First-principles data

compound  symmetry  system  theory  remark  result
cubic gallium arsenide (GaAs)  F-43m, no. 216  V_Ga at the As core of the 30° Shockley partial dislocation, Burgers vector 1/6⟨112⟩, line along ⟨110⟩, glide plane (111), core structure: glide set, with its core atoms paired along the line, one defect per 16.0 Å of line  HSE06 on r2SCAN geometries  not checked against measurements  most stable charge state at the dislocation core with the Fermi level at mid-gap -2 e; equilibrium charge state q in the bulk for E<sub>F</sub> = E<sub>VBM</sub> + E<sub>g</sub>/2 -2 e; ε(+3/+1) − E<sub>VBM</sub> in the bulk 0.19 eV; ε(+1/-2) − E<sub>VBM</sub> in the bulk 0.51 eV; ε(-2/-3) − E<sub>VBM</sub> in the bulk 0.71 eV
Mo interstitial in a-AlN  -  electron chemical potential at midgap  DFT (r2SCAN)  not checked against measurements; a learned potential made the glass  preferred charge state 1 e
an extra Ru atom in hydrogenated amorphous silicon nitride (SiN:H) with 20% H  -  Fermi level at mid-gap  r2SCAN+rVV10 on r2SCAN geometries  not checked against measurements; the glass is a bond-switching model  preferred charge state 0.00 e
Na interstitial in a-ZrO<sub>2</sub>  -  electron chemical potential at midgap  HSE06 on r2SCAN geometries  not checked against measurements; a learned potential made the glass  preferred charge state 1 e